First-principles data

## HfN (Fm-3m, No. 225), randomly distributed H_N substitutional defects, 12.0 per 100 lattice sites, or 24% of the N sites
r2SCAN on PBEsol geometries results
approximate relative contribution of hafnium to the PDOS at E_F: 87 %
approximate relative contribution of nitrogen to the PDOS at E_F: 13 %
approximate relative contribution of hydrogen to the PDOS at E_F: 0.0 %

## wurtzite GaN with Li on 12.5% of the cation sites and Ta on 12.5% of the cation sites, stress-free, one quasi-random Ga36Li6Ta6N48 cell, single domain
r2SCAN+rVV10 results
remark: this method missed its lab check
d31: -1.4 pm/V
d15: -2.7 pm/V